HSE06 ΔSCF on r²SCAN+rVV10 geometries gives an O atom (bonded to H and C, and to Hf of the surface; donating an H bond to F) of intact adsorbed iPrOH on amorphous HfO₂ surface at a coverage of 6.7 F atoms per nm² (at a coverage of 0.84/nm²) (remark: its lab check passed, but had no case like this; one small patch, and a learned potential made the glass; the surface is metastable, as it has a lower form; a bond of the surface opens) an O 1s binding energy (referenced to the vacuum level of the adsorbate-free surface, calibrated to one measured line) of 539.07 eV and an O 1s CLS relative to the substrate component of 3.45 eV.

r²SCAN ΔSCF on r²SCAN+rVV10 geometries predicts that a surface O atom (bonded to H and Si, and to W of the adsorbate; donating an H bond to O; 0.2 Å below the adsorbate-free surface's top heavy atom) beside intact adsorbed WCl5 on silanol-terminated SiO₂ (α-cristobalite, (101) face) with 4.9 single ≡Si–OH sites per nm² (at a coverage of 0.61/nm²) (remark: its lab check passed, but had no case like this) has an O 1s binding energy (referenced to the vacuum level of the adsorbate-free surface, calibrated to one measured line) of 539.17 eV, an O 1s CLS relative to the substrate component of 1.19 eV, an O 1s CLS in the initial-state approximation, relative to the substrate peak of 1.41 eV and a final-state (screening) contribution to the O 1s binding energy shift from the substrate line of -0.22 eV.